DFT results

[r2SCAN with spin–orbit coupling] Cs₃BP₂ (C2/c, #15), holes: Seebeck coefficient at room temperature and a carrier concentration of 1e+18 cm⁻³ = 730 μV/K, Seebeck coefficient at room temperature and a carrier concentration of 1e+19 cm⁻³ = 531 μV/K, Seebeck coefficient at room temperature and a carrier concentration of 1e+20 cm⁻³ = 333 μV/K, Seebeck coefficient at room temperature and a carrier concentration of 1e+21 cm⁻³ = 138 μV/K
[r2SCAN with spin–orbit coupling] Ba₂TiO₄ (barium orthotitanate) (I4/mmm, #139), electrons: Seebeck coefficient at room temperature and a carrier concentration of 1e+18 cm⁻³ = -546 μV/K, Seebeck coefficient at room temperature and a carrier concentration of 1e+19 cm⁻³ = -348 μV/K, Seebeck coefficient at room temperature and a carrier concentration of 1e+20 cm⁻³ = -152 μV/K, Seebeck coefficient at room temperature and a carrier concentration of 1e+21 cm⁻³ = -22 μV/K
[r2SCAN with spin–orbit coupling] MgAs2O6 (P-31m), electrons: Seebeck coefficient at room temperature and a carrier concentration of 1e+18 cm⁻³ = -374 μV/K, Seebeck coefficient at room temperature and a carrier concentration of 1e+19 cm⁻³ = -186 μV/K, Seebeck coefficient at room temperature and a carrier concentration of 1e+20 cm⁻³ = -56 μV/K
[HSE06 with spin–orbit coupling] Cu₂CdO₄ (I4₁/amd, #141), electrons: Seebeck coefficient at room temperature and a carrier concentration of 1e+18 cm⁻³ = -643 μV/K, Seebeck coefficient at room temperature and a carrier concentration of 1e+19 cm⁻³ = -445 μV/K, Seebeck coefficient at room temperature and a carrier concentration of 1e+20 cm⁻³ = -245 μV/K, Seebeck coefficient at room temperature and a carrier concentration of 1e+21 cm⁻³ = -76 μV/K
[HSE06 with spin–orbit coupling] Cs₂PdSb₂ (Cmcm, #63), electrons: Seebeck coefficient at room temperature and a carrier concentration of 1e+18 cm⁻³ = -574 μV/K, Seebeck coefficient at room temperature and a carrier concentration of 1e+19 cm⁻³ = -377 μV/K, Seebeck coefficient at room temperature and a carrier concentration of 1e+20 cm⁻³ = -193 μV/K, Seebeck coefficient at room temperature and a carrier concentration of 1e+21 cm⁻³ = -62 μV/K
[r2SCAN with spin–orbit coupling] La₂WN₄ (Fddd, #70), holes: Seebeck coefficient at room temperature and a carrier concentration of 1e+18 cm⁻³ = 652 μV/K, Seebeck coefficient at room temperature and a carrier concentration of 1e+19 cm⁻³ = 454 μV/K, Seebeck coefficient at room temperature and a carrier concentration of 1e+20 cm⁻³ = 266 μV/K, Seebeck coefficient at room temperature and a carrier concentration of 1e+21 cm⁻³ = 122 μV/K
[HSE06 with spin–orbit coupling] MgB₂C₂ (Cmce, #64), holes: Seebeck coefficient at room temperature and a carrier concentration of 1e+18 cm⁻³ = 630 μV/K, Seebeck coefficient at room temperature and a carrier concentration of 1e+19 cm⁻³ = 433 μV/K, Seebeck coefficient at room temperature and a carrier concentration of 1e+20 cm⁻³ = 243 μV/K, Seebeck coefficient at room temperature and a carrier concentration of 1e+21 cm⁻³ = 79 μV/K
[HSE06 with spin–orbit coupling] BiSF (Pnma, #62), holes: Seebeck coefficient at room temperature and a carrier concentration of 1e+18 cm⁻³ = 689 μV/K, Seebeck coefficient at room temperature and a carrier concentration of 1e+19 cm⁻³ = 491 μV/K, Seebeck coefficient at room temperature and a carrier concentration of 1e+20 cm⁻³ = 297 μV/K, Seebeck coefficient at room temperature and a carrier concentration of 1e+21 cm⁻³ = 126 μV/K
[r2SCAN with spin–orbit coupling] Sr₃O(CO₄) (I4/mcm, #140), electrons: Seebeck coefficient at room temperature and a carrier concentration of 1e+18 cm⁻³ = -738 μV/K, Seebeck coefficient at room temperature and a carrier concentration of 1e+19 cm⁻³ = -539 μV/K, Seebeck coefficient at room temperature and a carrier concentration of 1e+20 cm⁻³ = -341 μV/K, Seebeck coefficient at room temperature and a carrier concentration of 1e+21 cm⁻³ = -143 μV/K
[HSE06 with spin–orbit coupling] CaH₂P₂O₇ (calcium acid pyrophosphate) (C2/c, #15), holes (remark: The holes are so heavy that they may hop rather than move in bands, which the calculation assumes): Seebeck coefficient at room temperature and a carrier concentration of 1e+18 cm⁻³ = 759 μV/K, Seebeck coefficient at room temperature and a carrier concentration of 1e+19 cm⁻³ = 561 μV/K, Seebeck coefficient at room temperature and a carrier concentration of 1e+20 cm⁻³ = 363 μV/K, Seebeck coefficient at room temperature and a carrier concentration of 1e+21 cm⁻³ = 168 μV/K
[r2SCAN with spin–orbit coupling] MgHgZn₂S₄ (I4̄2m, #121), electrons: Seebeck coefficient at room temperature and a carrier concentration of 1e+18 cm⁻³ = -295 μV/K, Seebeck coefficient at room temperature and a carrier concentration of 1e+19 cm⁻³ = -123 μV/K, Seebeck coefficient at room temperature and a carrier concentration of 1e+20 cm⁻³ = -33 μV/K
[HSE06 with spin–orbit coupling] Mg₂HgSe₃ (Cc, #9), holes: Seebeck coefficient at room temperature and a carrier concentration of 1e+18 cm⁻³ = 552 μV/K, Seebeck coefficient at room temperature and a carrier concentration of 1e+19 cm⁻³ = 357 μV/K, Seebeck coefficient at room temperature and a carrier concentration of 1e+20 cm⁻³ = 186 μV/K, Seebeck coefficient at room temperature and a carrier concentration of 1e+21 cm⁻³ = 60 μV/K
[HSE06 with spin–orbit coupling] TaNb₃V₄O₂₀ (Pm, #6), holes: Seebeck coefficient at room temperature and a carrier concentration of 1e+18 cm⁻³ = 678 μV/K, Seebeck coefficient at room temperature and a carrier concentration of 1e+19 cm⁻³ = 480 μV/K, Seebeck coefficient at room temperature and a carrier concentration of 1e+20 cm⁻³ = 284 μV/K, Seebeck coefficient at room temperature and a carrier concentration of 1e+21 cm⁻³ = 102 μV/K
[r2SCAN with spin–orbit coupling] Sr₂ZnO₃ (Pnma, #62), holes: Seebeck coefficient at room temperature and a carrier concentration of 1e+18 cm⁻³ = 679 μV/K, Seebeck coefficient at room temperature and a carrier concentration of 1e+19 cm⁻³ = 481 μV/K, Seebeck coefficient at room temperature and a carrier concentration of 1e+20 cm⁻³ = 286 μV/K, Seebeck coefficient at room temperature and a carrier concentration of 1e+21 cm⁻³ = 110 μV/K
[r2SCAN with spin–orbit coupling] Ca₃N₂ (calcium nitride) (R3̄c, #167), electrons: Seebeck coefficient at room temperature and a carrier concentration of 1e+18 cm⁻³ = -340 μV/K, Seebeck coefficient at room temperature and a carrier concentration of 1e+19 cm⁻³ = -158 μV/K, Seebeck coefficient at room temperature and a carrier concentration of 1e+20 cm⁻³ = -45 μV/K
[r2SCAN with spin–orbit coupling] Ba₃Hf₂Se₇ (I4/mmm, #139), holes (remark: The undoped crystal's own electrons and holes change the coefficient by 10 μV/K or more up to 10¹⁸ per cm³ at 600 K and up to 10¹⁹ at 900 K, and the second set's often at heavier doping and lower temperature too. Those values, of which some even have their sign reversed, hang on the gap, and on giving electrons and holes the same relaxation time. r2SCAN usually makes a gap too narrow. HSE06 gives these bands a gap of 0.94 eV): Seebeck coefficient at room temperature and a carrier concentration of 1e+18 cm⁻³ = 517 μV/K, Seebeck coefficient at room temperature and a carrier concentration of 1e+19 cm⁻³ = 320 μV/K, Seebeck coefficient at room temperature and a carrier concentration of 1e+20 cm⁻³ = 140 μV/K, Seebeck coefficient at room temperature and a carrier concentration of 1e+21 cm⁻³ = 90 μV/K